Simulation summary

1. GaBNP [P3m1]: r²SCAN+rVV10 average DOS within approximately ±0.2 eV of the Fermi level 0.143 states/eV per atom, Fermi velocity averaged over the Fermi surface 11.97 10⁵ m/s
2. ordered AlP₀.₅As₀.₅ [R3m], under 6 GPa pressure: PET-OMAD-S (machine-learned potential) cell volume per atom 20 Å³ per atom
3. GeBi₄Te₇ [P-3m1], +2% equibiaxial strain in (0001): vdW-DF-cx strain energy Es 5.533 meV atom⁻¹, average in-plane stress (σxx + σyy)/2 (tensile > 0) 1.292 GPa
4. ordered NbS₁.₂₅Se₀.₇₅ [P3m1], +1% equibiaxial strain in (0001): rev-vdW-DF2 cell volume per atom 21 Å³ per atom
5. gamma-TiAl [P4/mmm]: r²SCAN+rVV10 cell volume per atom 16 Å³ per atom
6. CuNiSe₂ [P3m1], -1% equibiaxial strain in (0001): DFT (PBEsol) average DOS within approximately ±0.4 eV of the Fermi level 0.523 states/eV per atom, strain energy Es 1.946 meV atom⁻¹, average in-plane stress (σxx + σyy)/2 (tensile > 0) -1.633 GPa
7. NaNbV2O8 [Pmmn]: PBE+U length of lattice vector a 3.699 angstrom, unit-cell edge length b 8.562 angstrom, unit cell dimension c 10.16 angstrom
8. CsNaMgSe₂ [P-4m2]: DFT-LDA cell volume per atom 31 Å³ per atom
9. PtAu2CdZn4 [R-3m]: DFT (PBEsol) length of lattice vector a 4.432 angstrom, unit cell dimension c 21.78 angstrom, mass density 12.95 g/cm³, average nearest-neighbor distance 2.635 angstrom
10. HfPtSe₄ [P2/m]: PET-OMAD-S+D3(BJ) (machine-learned potential) lowest Γ-point phonon frequency excluding acoustic modes (imaginary reported as negative) -74.22 1/cm
11. Ni3Si [Pm-3m]: DFT (PBEsol) cell volume per atom 10 Å³ per atom
12. cubic CsGeBr3 [Pm-3m]: AM05 conduction-band effective mass 0.10 m_0